DFT results

PBEsol gives triclinic Zr₃WO₈ in P1 (remark: doubtful: the cell and its end members may not have kept one structure) an E_mix (ref. ZrO₂ and WO₂, both P21/c) of 65.12 meV per atom.
PBE predicts that orthorhombic ordered Ta₀.₅Nb₀.₅N in Imm2 has a formation energy of -1.23 eV per atom.
PBE predicts that the point defect V_{O} (q = 0) (site 3 of 6) in monoclinic CdHfO₃ in Cm (30-atom cell) has an average outward relaxation of the first-neighbor shell around the defect of 0.044 Å and a largest displacement of a host atom of 1.150 Å.
HSE06 gives the (001) orthorhombic ordered Mg₀.₆Zn₀.₄O surface in Immm (15.1 Å film) an electron affinity (EA) of 3.77 eV.
PBE gives orthorhombic Al₃N₂As in Imm2 a volume per atom of 13.7 Å3/atom.
MACE-MPA-0 (machine-learned potential) predicts that the point defect Al_{As} (q = 0) (next to 1 Al and 3 Ga) in tetragonal ordered Ga₀.₈Al₀.₂As in I-4 (30-atom cell, from the pure elements) has a defect formation energy of 1.86 eV.
HSE06+D3(BJ) gives a nanosheet of rhombohedral Zn₂PI in R3m (3 layers) a calculated direct gap Eg,dir of 1.843 eV.
RPBE gives Ti2TaAl3 in Pmmm (remark: doubtful: it includes the strain energy of another functional's geometry) a formation energy of -0.34 eV per atom.
PBE gives the (010) monoclinic Ge₂BiSbTe₅ surface in Cm (12.3 Å film) a surface energy σ of 0.10 J/m2.
PBEsol predicts that the (110) surface of ScGaAlN3 in I4mm (8.6 Å film) has an electron affinity (EA) of 2.61 eV.
PBEsol gives the point defect Pt_{Ru} in tetragonal RuCoAl₂ in I4/mmm (12.5% Pt) a unit-cell edge length a of 4.111 Å, a lattice constant c of 11.68 Å, an avg. dopant–NN distance (8 neighbors) of 2.572 Å and a ΔV_atom/V_atom of 0.401 %.
PBEsol predicts that the (010) surface of In2GaP3 in Imm2 (12.1 Å film) has a VBM depth below vacuum of 5.08 eV.